{"formula": "trigonal VSnTe4", "sg": "P3m1", "xc": "LDA", "net spin moment [μ_B/atom]": 0.24}
{"formula": "trigonal VSn2S3Se3", "sg": "P3m1", "xc": "GGA-PBEsol", "net spin moment [μ_B/atom]": 0.12}
{"formula": "L11 PtCo", "sg": "R-3m", "xc": "optB86b-vdW", "remark": "not the ground state", "net spin moment [μ_B/atom]": 0.00, "experiment": "PtCo (tetragonal, P4/mmm): saturation moment per atom 1.18 μB"}
{"formula": "hexagonal Sr3FeN3", "sg": "P63/m", "xc": "GGA-PBE", "net spin moment [μ_B/atom]": 0.00}